{"compound": "zinc-blende SiGe", "space_group": "F4̄3m", "system": "complex formed by hydrogen in an interstitial position and a phosphorus-for-silicon substitution (Hᵢ–P_{Si}), ordered alloy, spin-1/2 defect with charge +1, symmetry close to C_3v", "method": "HSE06", "remark": "this charge is never the stable one", "combined contribution of all germanium atoms to the net spin magnetisation [electrons]": 0.47, "combined contribution of all hydrogen atoms to the net spin magnetisation [electrons]": 0.14, "combined contribution of all phosphorus atoms to the net spin magnetisation [electrons]": 0.20, "combined contribution of all silicon atoms to the net spin magnetisation [electrons]": 0.19}
{"compound": "LuBr₂ + Br⁻ channel of DEA to gaseous LuBr₃", "method": "r²SCAN-D4//ωB97X-D3(BJ)", "remark": "not checked against measurements", "thermochemical threshold at 0 K [eV]": 1.29}
{"compound": "clean (111) facet of Cu", "system": "reaction Hf(OtBu)4 → Hf(OtBu)3* + OtBu* (Hf(OtBu)4 = tetrakis(tert-butoxo)hafnium), 1.48 nm² of surface per supercell", "method": "r²SCAN+rVV10", "remark": "this method missed its lab check on barriers; crowded by its periodic images", "ΔE‡ (from the adsorbed state) [eV]": 0.59, "saddle-point energy relative to the isolated reactants [eV]": -1.03}
{"compound": "initially bare m-ZrO₂(1̄11) after adsorption of 5.3 HF/nm²", "system": "periodic surface cell, 1.33 nm² in area", "method": "r²SCAN+rVV10", "remark": "a rebuilt layer, which a real surface needn't reach; from a provisional projection", "mean ICOHP for H-O pairs where the added H binds to 1 O [eV]": -9.10, "average covalent bond order ICOBI between H and O for newly added H bonded to 1 O": 0.74}
{"compound": "P-4m2 phase of Si₃Ge with carbon substituted for 6.25% of its germanium atoms (7.5×10²⁰ dopants per cm³)", "system": "ordered alloy, periodic dopants in charge state q = 0, undoped lattice parameters from r2SCAN, w/o SOC", "method": "HSE06 on r²SCAN geometries", "remark": "this method missed its lab check", "calculated Δ(EC − EV) on doping for the host-like band edges [eV]": 0.032}
{"compound": "ferroelectric lithium tantalate", "system": "magnesium-for-tantalum substitution (MgTa)", "method": "DD-RSH-CAM", "E(+1/0) - E_VBM [eV]": 2.07, "E_CBM - E(+1/0) [eV]": 4.55}
{"compound": "Al", "space_group": "Fm-3m", "system": "Bi on Al's site at the 1/2⟨110⟩ 60° dislocation, Burgers vector 1/2⟨110⟩, line along ⟨110⟩, glide plane (111), one defect per 8.5 Å of line", "method": "r²SCAN on PBEsol geometries", "remark": "this method missed its lab check", "defect–dislocation interaction energy, with attraction counted as positive [eV]": 0.91}
{"compound": "isolated system of one neutral carbon atom and one neutral antimony atom", "system": "lowest-energy state found, zero impact parameter, as a function of c.m. collision energy", "method": "scalar-relativistic MP2", "remark": "not checked against measurements", "minimum approach distance at an energy of 1 eV [Å]": 1.505, "minimum approach distance at an energy of 3 eV [Å]": 1.441, "minimum approach distance at an energy of 10 eV [Å]": 1.309, "minimum approach distance at an energy of 30 eV [Å]": 1.125, "minimum approach distance at an energy of 100 eV [Å]": 0.867, "minimum approach distance at an energy of 300 eV [Å]": 0.642}
{"compound": "free-standing (010) nanosheet of β-Ga₂O₃ (C2/m) containing 10 layers of cations", "system": "pristine surface, indexed using lattice parameters 12.2, 3.0 and 5.8 Å", "method": "r²SCAN on r²SCAN+rVV10 geometries", "remark": "not checked against measurements", "surface energy γ (mean of both faces) [J m-2]": 1.53, "energy relative to the bulk β (C2/m) phase [meV per cation]": 329.6, "absolute difference in E_vac between the top and bottom surfaces [eV]": 0.00}
{"compound": "Si–Ge hydrolysis (cluster: SiH(SiH₃)₂-GeH₃, model for: SiGe, reagent and solvent: water)", "system": "direct pathway with no adduct intermediate, in pure water, 3 extra water molecules treated explicitly", "method": "LC-ωPBE-D3(BJ)/SMD//B3LYP-D4", "remark": "this method missed its lab check", "Gibbs free energy of the reactant complex relative to the separated reactants at 25 °C [kJ/mol]": 22.6, "Gibbs free energy of the first transition state (Si-O bond formation and Si-Ge bond cleavage) relative to the separated reactants at 25 °C [kJ/mol]": 147.4, "Gibbs energy of the first intermediate relative to the separated reactants (with the bond broken and a new group on the center, 25 °C) [kJ/mol]": 149.7, "Gibbs free energy change at 25 °C from the separated reactants to the second intermediate, with the bond broken and a new group bonded to the central atom [kJ/mol]": 127.3, "ΔG(separated reactants → TS3) at 25 °C with 2 H transfers in TS3 [kJ/mol]": 122.4, "ΔG of the product complex vs. separated reactants (25 °C) [kJ/mol]": -13.3}
{"compound": "Si(100)-(2×1), with one H on each dimer atom", "system": "band of the Si-H stretch of SiH bonded to three Si (2 modes per cell) at the reacting site after the step Si-H* + Hf(NEtMe)4 → Si-Hf(NEtMe)3* + HNEtMe, 1.2 nm² cell", "method": "rev-vdW-DF2", "remark": "not checked against measurements; the product may have lower forms", "infrared intensity I⊥ (per cell, field perpendicular to the surface plane) [km/mol]": 28}
{"compound": "sinoite (disilicon dinitride oxide)", "system": "germanium-for-silicon substitution (GeSi), charge -1, spin 1/2, about C1 symmetry, nucleus: N with 2 Si at 1.70 Å and 1 Ge at 1.93 Å, 1.93 Å from the atom with the most spin", "method": "HSE06", "remark": "this charge is never the stable one", "smallest-magnitude principal value of the ¹⁴N hyperfine tensor [MHz]": 11.0, "intermediate-magnitude principal value of the ¹⁴N hyperfine tensor [MHz]": 11.1, "A(¹⁴N) principal value (largest in magnitude) [MHz]": 14.0, "core contribution to A_iso(¹⁴N) [MHz]": -0.51}
{"compound": "e + ZrH₂F₂ → F + ZrH₂F+ + 2e (dissociative ionization, gas phase)", "method": "r²SCAN-D4//ωB97X-D3(BJ)", "remark": "not checked against measurements", "thermochemical threshold at 0 K [eV]": 14.45}
{"compound": "gaseous Al2Cl6", "system": "name: aluminium trichloride dimer", "method": "CCSD(T)//ωB97X-D3(BJ)", "vertical ionization potential [eV]": 12.01, "IP_ad [eV]": 11.08}
{"compound": "isolated system of one neutral sodium atom and one neutral aluminum atom", "system": "lowest of the calculated electronic states", "method": "scalar-relativistic r²SCAN", "energy spacing of the two most stable electronic configurations identified at an interatomic distance of 0.1 Å [eV]": 0.61, "energy spacing of the two most stable electronic configurations identified at an interatomic distance of 0.6 Å [eV]": 0.40, "energy spacing of the two most stable electronic configurations identified at an interatomic distance of 0.8 Å [eV]": 0.96, "energy spacing of the two most stable electronic configurations identified at an interatomic distance of 0.9 Å [eV]": 0.77, "energy spacing of the two most stable electronic configurations identified at an interatomic distance of 1 Å [eV]": 0.72, "energy spacing of the two most stable electronic configurations identified at an interatomic distance of 1.1 Å [eV]": 0.72}
{"compound": "MoSi₂ (molybdenum disilicide)", "space_group": "I4/mmm", "system": "free-standing 1.81 nm thick (110) film, 8-atomic-layer slab, ordered F adsorption on the top side at a coverage of 5.6 × 10¹⁴ atoms/cm²", "method": "r2SCAN", "remark": "not checked against measurements", "adsorption energy per F atom relative to ½ F₂ (negative = bound, no ZPE) [eV]": -3.76}